- monoclinic hafnium(IV) oxide, Fe atom occupying a Hf lattice site (FeHf), spin-polarized, total moment 5 μB at charge state -1 and 4 μB at charge state -2: DD-r2SCAN (remark: such barriers missed their lab check, and real ones can be far lower) non-radiative electron-capture barrier by Marcus theory, starting from charge state -1 0.55 eV